| formula | space group | functional | mean onsite force constant of the barium atoms [N/m] | mean onsite force constant of the yttrium atoms [N/m] | mean onsite force constant of the oxygen atoms [N/m] |
|---|---|---|---|---|---|
| BaY$_2$O$_4$ | Cmcm, No. 63 | r2SCAN | 123 | 226 | 130 |